Simulation summary

hydrogenated amorphous silicon carbide (SiC:H) with 42% H (modelled as Si40C44H60), reaction Si-Si + HBr → Si-Br + H-Si of one molecule with one Si-Si bond, at one 2.39 Å bond picked as typical, with the attacked Si bonded to 1 H, 2 C and 1 Si, and the leaving Si to 2 C and 2 Si at angles of 95°, 115° and 130° to the bond by r2SCAN on r2SCAN+rVV10 geometries (remark: barely checked against measurements; the glass is a bond-switching model; probably about 0.2 eV too low, to judge by coupled cluster on molecules; the highest of 2 saddles) => reaction barrier measured from the free molecule and the empty glass 2.73 eV, activation energy Ea from the lowest-energy pre-reaction state at the bond 1.84 eV
GeTe [R3m], polar rhombohedral structure, shear on the (11-20) plane along [-1101], other stress components relaxed by r²SCAN (remark: the structure may change to another form before the highest stress; on a k-mesh that may miss the band edges) => theoretical energy gap Eg at a shearing strain of 12.2% 0.11 eV, theoretical energy gap Eg at a shearing strain of 14% 0.04 eV
surface Al(C2H5)3 splitting into Al(C2H5)2 and C2H5, all adsorbed, on Al/Ir-terminated IrAl(110) precovered with 9.8 F per nm², cell cross-section 1.02 nm^2 by r2SCAN+rVV10//rev-vdW-DF2 (remark: the same calculation in rev-vdW-DF2 missed its lab check on clean surfaces' barriers; the layer has a lower arrangement that the search missed; the saddle has no imaginary mode on a rigid slab; the surface itself rearranges; the search may have missed a lower arrangement of the layer; may include a further rebuilding of the surface; any barrier to entering the layer is left out) => Ea,app (from the gas-phase reactant) -3.10 eV
HfZrO4 [Pc], aluminum-on-hafnium substitution complexed with a silicon-on-hafnium substitution, polar orthorhombic phase, Hf and Zr in alternate (001) planes, charge 0, spin 1/2, about C1 symmetry, nucleus: Zr with 7 O at 2.02 to 2.37 Å, 2.15 Å from the atom with the most spin by r2SCAN on HSE06 geometries (remark: a lower, rearranged state exists; the isotropic part lacks core polarization; in a test radical the isotropic part was over 25% off the all-electron value) => Zr-91 spin-dipolar hyperfine constant A_dip (A∥ = A_iso + 2A_dip) -0.65 MHz
bare NiSi(010), in the setting Pnma, whose b is the shortest axis, N atom (bonded to 2 C and Ta; N-C 1.45 to 1.46 Å, N-Ta 2.05 Å) of intact adsorbed Ta(NMe2)5, coverage 0.44 per nm² by RPBE ΔSCF on r2SCAN+rVV10 geometries (remark: not checked against measurements; the thin slab distorts; the surface is metastable, as it has a lower form; at best metastable, as a reacted form is lower; a charge-transfer final state, so the main line may lie higher) => core-level N 1s binding-energy shift (relative to N bonded to 2 C and Ta in gaseous Ta(NMe2)5, a mean over 5 such atoms, after adding the adsorbate-free surface's work function) 0.52 eV
indium gallium oxide (amorphous, 1 In per 5 Ga), In atom (bonded to 4 O at 2.02 to 2.08 Å), pristine, quenched model 8 by r²SCAN (remark: such values missed their lab check, which had only other elements; a learned potential made the glass) => ¹¹⁵In NMR quadrupolar coupling parameter C_Q 230 MHz, asymmetry parameter η of the electric field gradient tensor 0.86
GaSb [F-43m], coherent twin boundary with (111) as the twin plane, rotational twin by r²SCAN (remark: not checked against measurements) => fault energy per unit area 22.8 mJ/m², unrelaxed fault energy 23.7 mJ/m²
gallium zinc oxide (amorphous, 5 Ga per 1 Zn), Ga atom (bonded to 5 O; 3.84 Å from the defect) at an O vacancy holding one H (charge +1; as H on metal; the missing O was bonded to 3 Ga; nearest metals Ga at 1.9 Å, Ga at 2.0 Å, Ga at 2.1 Å, Ga at 3.0 Å and Ga at 3.5 Å) by LAK on r2SCAN geometries (remark: such values missed their lab check; a learned potential made the glass) => ⁷¹Ga NMR quadrupolar coupling parameter C_Q -20.3 MHz
indium gallium oxide (amorphous, 1 In per 2 Ga), O atom (bonded to 2 In and 1 Ga; 3.63 Å from the defect) at interstitial H (charge -1; as H on metal; nearest metals Ga at 1.6 Å, In at 1.9 Å, Ga at 2.9 Å, Ga at 3.3 Å and In at 3.6 Å) by HSE06 on r2SCAN geometries (remark: such values missed their lab check; a learned potential made the glass; usually not the lowest form at this charge) => ¹⁷O quadrupolar coupling constant C_Q 5.42 MHz
the gas-phase abstraction Al(CH3CH(CH3)O)(CH3)2 + F → Al(CH3CH(CH2)O)(CH3)2 + HF by collision theory for hard spheres 5 Å across (remark: not checked against measurements; no saddle was found, and the real rate may be far lower; the pair may be trapped as a complex) => common logarithm of an upper bound on the second-order rate coefficient in cm³ molecule⁻¹ s⁻¹ at 100 °C in the infinite-pressure limit -9.3, common logarithm of an upper bound on the second-order rate coefficient in cm³ molecule⁻¹ s⁻¹ at 200 °C in the infinite-pressure limit -9.2, common logarithm of an upper bound on the second-order rate coefficient in cm³ molecule⁻¹ s⁻¹ at 300 °C in the infinite-pressure limit -9.2, common logarithm of an upper bound on the second-order rate coefficient in cm³ molecule⁻¹ s⁻¹ at 400 °C in the infinite-pressure limit -9.1
W(110) (clean), band of the symmetric W-O stretch of O bonded to Mo and two W (mixed with the Mo-O stretch of O bonded to Mo and two W; one mode per cell) at the reacting site before the step MoO2Cl* → MoO2* + Cl* (earlier: MoO2Cl2 dissociates at its bond to Cl), supercell cross-section 1.1 nm² by rev-vdW-DF2 (remark: such values missed their lab check in r2SCAN+rVV10; other bonds also changed, which the equation doesn't show) => vibrational frequency in the harmonic approximation 427 cm⁻¹
N replacing O, plus added H, near the interface of an amorphous Al2O3 layer on amorphous InGaZnO4, 6.5 Å from interface 1 on the amorphous InGaZnO4 side by HSE (remark: one site in one model; the passivant doesn't stay bonded at the defect) => net spin moment of the cell at charge 0 0.00 μB